DFT results

| compound | symmetry | system | method | remark | result |
|---|---|---|---|---|---|
| In₆Y₂La | No. 191 | (10-10) face, film thickness 14.7 Å | DFT-r2SCAN | - | electron work function 4.11 eV |
| ordered HgSe₀.₄Te₀.₆ | No. 119 | (100) face, film thickness 6.8 Å | PBEsol+D3(BJ) | doubtful: it includes the strain energy of another functional's geometry | E_surf 0.51 J m⁻² |
| Ni₂TiSi₆ | No. 164 | neutral vacancy on the Ni sublattice, 36-atom supercell, referenced to the pure elements | PET-OMat-S (machine-learned potential) | - | formation energy E_f 2.07 eV |
| Pb2CdSeTe2 | C2/m | - | DFT-r2SCAN | - | V/N 31.1 A^3/atom |
| titanium | No. 191 | Li on a lattice site (14-fold site), 2.78% Li-doped | DFT-PBEsol | - | density of states within about 0.4 eV of the Fermi energy 1.131 states/eV per atom |
| SnFr₂I₄ | No. 139 | (100) face, film thickness 9.2 Å | DFT-HSE06 | - | CBM depth below vacuum 3.22 eV |
| CoMn₄Ti₅ | No. 123 | (110) face, film thickness 8.3 Å | BLYP | doubtful: it includes the strain energy of another functional's geometry | E_surf 2.06 J m⁻² |
| GaAgSeTe | No. 24 | - | DFT (LDA) | - | calculated ε(lowest unoccupied) − ε(highest occupied) 0.149 eV |